Calculated properties

Q: What does GGA-PBE give for Er1 Rh1 Te1 [F4̄3m] (remark: 4f moments left out)?
A: The net spin moment is 0.0 μB/atom.

Task: estimate the r²SCAN result for H4 Mg1 Na2 [Cmce].
Answer: net spin moment 0.0 μB/atom